Formula & System & Method & Wiberg index of the scissile W–N bond to the leaving group & IAO partial charge of the central W [e] & IAO charge on the leaving N [e] & W-F Wiberg bond order (forming bond) \\
\hline
first transition state in the aqueous cleavage of the W-N bond of WO2(OH)-NHWO2OH (a cluster model of the oxidised surface of a nitride of W) by HF2⁻ & 3 further explicit waters, etchant at 1 mol/L, a path on which the metal first binds the new group; at this point: W-F forms and H transfer & ωB97M-V/SMD//B3LYP-D4 & 0.44 & 2.05 & -0.94 & 0.04 \\